| compound | space group | case | functional | remark | result |
|---|---|---|---|---|---|
| m-WO3(001), clean before modification, with 2.8 O nm⁻² converted to 2 Cl each | - | 1.08 nm² cell | r2SCAN+rVV10 | from a provisional projection | back-bond strength as mean ICOHP before modification, W–O bonds that stay intact at surface W bonding to 1 added Cl -6.62 eV; average W-O back-bond ICOHP after surface modification (unbroken bonds, surface W with 1 added Cl) -6.82 eV |
| glassy InGaZnO4 | - | O atom (neighbours Ga at 1.84 Å (which has 4 O), In at 2.12 Å (5 O), In at 2.16 Å (5 O); 3.27 Å from the defect) at an O vacancy with one H 3.4 Å away (charge -1; as H on metal; the missing O was bonded to 3 In and 1 Ga; the metals nearest to the vacant site are Ga at 1.5 Å, Zn at 1.9 Å, Ga at 2.2 Å, Zn at 3.2 Å and Ga at 3.3 Å) | HSE06 ΔSCF on r2SCAN geometries | not checked against measurements; a learned potential made the glass; metals trap two of the electrons, and in HSE06 such forms are almost never as stable as charge +1; without the cell's charged background, about 0.2 eV higher per unit of positive charge | O 1s core-level binding energy shift relative to the O average in the defect-free film -0.06 eV |
| reaction of the F⁻ anion with Si(OH)F2–OSiH3 (model compound for SiO2) that cleaves the Si–O linkage in water | - | 4 further explicit waters, etchant at 1 mol/L, associative path | LC-ωPBE-D3(BJ)/SMD//B3LYP-D4 | this method missed its lab check | complexation free energy at 25 °C (reactant complex minus separated reactants) 11.8 kJ/mol; free energy of intermediate 1 (adduct) at 25 °C with respect to the separated reactants -13.7 kJ/mol; relative free energy of TS2 at 25 °C (Si-O bond formation, separated reactants taken as zero) 17.9 kJ/mol; ΔG of the second intermediate vs. separated reactants (adduct, 25 °C) 14.5 kJ/mol; G_rel of the 3rd TS (2 H transfers, T = 25 °C, separated reactants as reference) 44.4 kJ/mol; ΔG(INT3, adduct) vs. separated reactants at 25 °C 46.0 kJ/mol |
| tetragonal O3SrTi | I4/mcm, no. 140 | zinc substituting for titanium, net spin 1 μB at charge -1 and 0 μB at charge -2 | DD-r2SCAN + one-dimensional multiphonon theory with HSE06 coupling | one charge is never the lowest (negative U); depends on the cell's size; may include a distortion of the host itself; such values missed their lab check badly, and real capture can be far faster | electron trapping cross-section at 300 K, direct multiphonon mechanism, trap charge -1 before capture 4.2e-23 cm² |
| WO2Cl2 adsorbed on Si-terminated tetragonal WSi2(112) precovered with 12.1 O per nm² | - | 1.24 nm² cell | r2SCAN+rVV10//rev-vdW-DF2 | the same calculation in rev-vdW-DF2 missed its lab check on clean surfaces; the surface itself rearranges; the layer rearranges into a higher form than its reference, and a lower one may exist; an adsorbed state may be short-lived; it may split as it lands; may include a further rebuilding of the surface | adsorption energy, with more negative values meaning stronger binding -1.93 eV; change in E_ads with respect to the pristine surface (positive = less strongly bound) 1.39 eV |
| 4H-CSi | - | defect pair of the silicon vacancy and an oxygen interstitial, on the hexagonal site of Si, net spin 1 μB at charge +1 and 0 μB at charge 0 | DD-r2SCAN | the same atoms are lower as another defect; the spin is unsure; may be a broken-symmetry spin state; such values missed their lab check | Franck–Condon relaxation energy in charge state +1 after a vertical transition from charge state 0 0.45 eV; Huang–Rhys factor S for relaxation in charge state +1 from the geometry of charge state 0 8.8; effective phonon energy ħΩ in charge state +1, along the +1/0 configuration coordinate 46 meV; Franck–Condon relaxation energy in charge state 0 after a vertical transition from charge state +1 1.18 eV; Huang–Rhys factor S for relaxation in charge state 0 from the geometry of charge state +1 26; effective phonon energy ħΩ in charge state 0, along the +1/0 configuration coordinate 43 meV |
| F-covered Ir(111) (8.8 F atoms per nm² on the terrace) | - | etch step *IrF5 + *F → IrF6(g) (the Ir is an adatom, and takes F from the terrace), 1.02 nm² cell | rev-vdW-DF2//r2SCAN+rVV10 | not checked against measurements; the open-shell product is less sure; the path was followed in a higher electronic state | E_des of the gaseous product 1.79 eV |
| hydroxylated wurtzite ZnO(10-10) with 3.0 terminal OH, 3.0 bridging OH and 3.0 H2O per nm² | - | C atom (in C5HF6O2; bonded to H and 2 C) of reacted hexafluoroacetylacetone (enol) (split into C5HF6O2 (on Zn) and H (on O)), coverage 0.75 per nm² | HSE06 ΔSCF on r2SCAN+rVV10 geometries | not checked against measurements; other products may be lower | C 1s core-electron binding energy shift (ΔCEBE) relative to C bonded to H and 2 C in the free Hhfac molecule -2.17 eV |
| ZrF4(-111) in the β phase | - | ligand transfer F* + BBr3 → Br* + BFBr2, which hands Br to a top Zr atom (originally bonded to 6 F), 1.80 nm² cell | ωB97M-V//r2SCAN+rVV10 | r2SCAN+rVV10 missed its lab check on barriers | E(TS) − E(adsorbed state) 0.46 eV; energy of the TS referenced to the separated reactants -0.11 eV; reverse activation energy from the adsorbed products 0.79 eV; largest cumulative energy rise from any state to a later one on the reaction and desorption pathway 0.50 eV |
| Si-O bond cleavage in Si(OH)3-OH by H3PO4 in aqueous solution | - | 6 further explicit waters, etchant at 1 mol/L, an alternative to the lowest path found, associative path | LC-ωPBE-D3(BJ)/SMD//B3LYP-D4 | this method missed its lab check | maximum Gibbs energy rise from the reactants or any minimum to a later transition state at 25 °C 68.3 kJ/mol |
| Ge(111) with a monolayer of H (one on each outermost Ge atom) | - | etch step (*Ge)3GeH + NF2(g) → (*Ge)3Ge• + NHF2(g) (NF2• taking H), 1.25 nm² cell | r2SCAN+rVV10 | its k-points omit Γ, so the gap may be too wide | vacuum-referenced energy of the slab's lowest unoccupied state after reaction and desorption of any volatile product -4.15 eV |
| Cu | Fm-3m | cleavage through a sheet of Al on Cu sites in the (111) plane, 6.03 Al per nm² or 1 per 3 primitive cells of the plane, neutral cell, cut between atomic planes 2.06 Å apart, with Al on the relaxed surface after cleaving | r2SCAN | - | Al Bader charge 1.36 e; d_min(Al-Cu) 2.53 angstrom; Al height above the topmost host atom 0.12 angstrom |
| Ge4S3Se | P-1, no. 2 | ruthenium substituting for germanium, an ordered alloy, on the 2i site with 3 S neighbours at a mean 2.44 Å | HSE06 | less sure for a partly filled d or f shell; a charge may not be stable | acceptor ionization energy (0/-) 1.17 eV; (0/-) thermodynamic transition level below the conduction band edge 0.47 eV; (-/2-) thermodynamic transition level above the valence band edge 1.31 eV; (-/2-) thermodynamic transition level below the conduction band edge 0.33 eV |
| AlAs (F-43m) with Be on 1.56% of the Al sites (3.4×10²⁰ cm⁻³) | - | periodic array of neutral dopants, at the undoped r2SCAN lattice, no spin-orbit coupling | r2SCAN | the same calculation in HSE06 missed its lab check | rigid-band m*_opt of the dopant-free host at matched hole concentration 0.539 mₑ; unscreened Drude plasma frequency of the pure host with equivalent rigid-band hole doping 0.935 eV |
| cubic CeO2 | - | titanium substituting for cerium | HSE06 | a further charge may be stable; this method missed its lab check | q_max (stable charge states) 3 e |
| A-type La2O3 | - | defect pair of aluminum substituting for lanthanum and germanium substituting for lanthanum, charge -1, atom: Ge with 3 O at 1.94 to 1.98 Å, part of the defect | PBEsol ΔSCF on r2SCAN geometries | such values missed their lab check | Ge 2p binding energy minus that of germanium substituting for lanthanum in charge state +1 -1.36 eV |
| ferroelectric orthorhombic Hf0.5Zr0.5O2 (space group Pca21) with 3.12% of the anion sites occupied by N and 3.12% by F | - | stress-free, one quasi-random Hf16Zr16O60N2F2 cell, lowest unconstrained path found for polarization reversal in 32 formula units | LDA | not checked against measurements | energy barrier to polarisation reversal, ΔE_b 57.7 meV per formula unit |
| interstitial H near Si3N4-covered polar faces of Al0.25Ga0.75N | - | 5.8 Å into the Al0.25Ga0.75N from interface 2, the N face, (000-1), of Al0.25Ga0.75N against Si3N4, bonded to 1 N at charge +1, bonded to 3 Al at charge -1 | TASK | one site in one model; its depth differs with its charge; the same calculation in HSE06 missed its lab check | +1/-1 trap level above the Al0.25Ga0.75N valence band edge 2.75 eV |
| monoclinic ZrO2 | P21/c | Pb on Zr's site, net spin 1 μB at charge -1 and 0 μB at charge -2 | r2SCAN | one charge is never the lowest (negative U); such barriers missed their lab check, and real ones can be far lower | classical electron capture barrier at charge -1 from the configuration coordinate diagram 0.31 eV; Marcus electron-capture barrier, q = -1 0.30 eV |
| bond scission of adsorbed CH2NCHCH that gives CHCHN* and CH2* on the Al-terminated (10-11) surface of Ni2Al3 | - | - | harmonic transition-state theory on rev-vdW-DF2 | this method missed its lab check on barriers | log10(k_f/s⁻¹) at 200 °C 2.2; log10(k_f/s⁻¹) at 300 °C 4.3; log10(k_f/s⁻¹) at 400 °C 5.7; log10 of the reverse rate coefficient in s⁻¹ per surface site at 300 °C, for unit coverages of the reacting species -3.7 |
| (-111)-oriented HfF4 surface | - | reaction Hf* + 4 F* + Sn(acac)2(g) → Hf vacancy + HfF3(acac)(g) + SnF(acac)(g) at a top Hf atom (originally bonded to 6 F), 1.78 nm² cell | ωB97M-V//r2SCAN+rVV10 | r2SCAN+rVV10 missed its lab check on which materials etch | overall reaction energy per atom removed 2.42 eV |
| V_O near the a-Al2O3/a-SiO2 interface | - | 6.1 Å into the amorphous SiO2 from interface 1, total charge 0, reaction: among the atoms of Si-Si + H2O, a step that breaks O-H and forms Si-H | HISS | one path at one site in one model; a more direct path may be much lower; may include a change elsewhere in the stack; the start is hardly a minimum; the top is that of the reactants' approach, before the bond breaks; the bond breaks after this top; not checked against measurements | forward energy barrier 0.01 eV |
| amorphous ternary oxide containing gallium and zinc in a mole ratio of 1 to 1 | - | Ga atom (bonded to 4 O; 2.52 Å from the defect) at an O vacancy holding two H (charge +2; as one H on metal and a hydroxyl; the missing O was bonded to 2 Ga and 1 Zn; nearest metals Ga at 1.9 Å, Ga at 1.9 Å, Ga at 3.5 Å, Zn at 3.8 Å and Ga at 3.8 Å) | HSE06 on r2SCAN geometries | such values missed their lab check; a learned potential made the glass; includes a lasting rearrangement of the glass; the sign means little, as η is near 1 | ⁷¹Ga quadrupole coupling constant (C_Q) -26.3 MHz |
| α-cristobalite SiO2(101) with a single-silanol density of 4.9 nm⁻² | - | band of the bend of CH bonded to two C and Hf (mixed with the C-C stretch of CH bonded to two C and Hf; the 2nd highest in wavenumber of 5 such; 2 modes per cell) at the reacting site after the step O-Hf(C5H5)(NMe2)(OH)* + H2O → O-Hf(C5H5)(OH)2* + HNMe2 (earlier: HfCp(NMe2)3 binds at O-H and loses NMe2 as HNMe2, then H2O replaces the grafted group's NMe2 with OH, releasing HNMe2), 1.6 nm² cell | PBEsol | not checked against measurements; the product may have lower forms; rough, from few k-points | integrated IR absorption intensity per cell, summed over both in-plane polarisations 1.7 km/mol |
| ZrSiO4 | I41/amd | La on Zr's site next to a vacancy of O, charge +2, spin 1/2, about C1 symmetry, nucleus: Si with 4 O at 1.61 to 1.65 Å, 2.89 Å from the atom with the most spin | HSE06 | the defect's images may have set the spin's place | spin density integrated over the atom's Voronoi cell -0.004 electrons; l = 0 projected spin population in the atom's PAW sphere -0.001 electrons; p-projected spin magnetization within the atom's PAW sphere -0.003 electrons |
| amorphous Si3N4 functionalized with NH2 (4.3/nm²) and NH (4.3/nm²) | - | etch step (*N)Si(OH)3 + H2O(g) → *NH + Si(OH)4(g) (H2O breaking the last Si-N back bond; once the site has reacted with 2 H2O), at the Si that starts bonded to O at 1.63, O at 1.64, O at 1.64 and N at 1.71 Å, whose 1.71 Å bond breaks, 1.16 nm² cell | r2SCAN+rVV10 | its edge-sharing tetrahedra may be unusually reactive; one patch of a glass that a learned potential made; one site of one small amorphous model; the surface is metastable, as it has a lower form | length of the new nitrogen–hydrogen bond in the reaction product 1.01 angstrom |
| elementary step Mo(NH3)Br* → MoBr* + NH3* on the Mo/N termination of β-Mo2N(001) | - | - | rev-vdW-DF2 | this method missed its lab check | intrinsic activation energy of the surface step, from the adsorbed reactant 0.61 eV |
| HfS2 | P-3m1 | 1T polytype, in tension along [10-10], other stresses relaxed | rev-vdW-DF2 | not checked against measurements; in r2SCAN+rVV10 an instability sets in before the peak | nominal tensile strain at the stress maximum 22.5 % |
| gaseous Ru(CH2CHCH2)2(SiH2Cl)Cl | - | - | ωB97X-D3(BJ) | a species has a lower, rearranged form | permanent electric dipole moment (μ) 4.55 D |
| bare Rh(111) surface | - | surface Rh atom (bonded to 9 Rh, and to I of the adsorbate; 0.1 Å above the adsorbate-free surface's top heavy atom; one of 7 alike) beside intact adsorbed TiI4, coverage 1.01 per nm² | PBEsol ΔSCF on r2SCAN+rVV10 geometries | its lab check passed, but had no case like this; partly dissociated, with a bond stretched by over 18%; at best metastable, as a reacted form is lower | Rh 3d5/2 binding energy (referenced to the Fermi level, calibrated to one measured line) 306.85 eV; binding energy offset of the rhodium 3d5/2 photoemission peak from the substrate's own peak -0.37 eV |
| reaction Cu(hfac)(cod)* → Cu(CF3C(O)CC(CF3)O)(cod)* + H* on Al-terminated θ-CuAl2(001) precovered with 3.8 CH3 per nm² | - | 1.83 nm² cell, cod: 1,5-cyclooctadiene, hfac: hexafluoroacetylacetonate | harmonic transition-state theory on RPBE//rev-vdW-DF2 | the surface itself rearranges; the search may have missed a lower arrangement of the layer; may be too fast, as any rise to the separated fragments isn't counted | log10(reaction probability per collision from the gas) at 300 °C, site blocking by the layer ignored -22.2 |
| precursor complex in the gas-phase ligand metathesis of WH2Cl3 with AlH3 giving WH3Cl2 and AlH2Cl | - | doublet | r2SCAN-D4//ωB97X-D3(BJ) | not checked against measurements; a structure keeps a stray imaginary mode; strong spin-orbit coupling is left out | 298 K enthalpy referenced to the isolated reactants -126.5 kJ/mol |